Calculated properties

Cd3STe2 in Cm
functional: HSE06@PBE
computed Eg: 0.96 eV